Computed values

r²SCAN predicts that the (013) facet of scandium arsenide (Sc3As2) (Pnma) has a non-dissociative NH3 adsorption energy with the r2SCAN functional of -1.23 eV.
r²SCAN+rVV10 gives UCCl (C2/m) a volume per atom of 19.9 A^3/atom.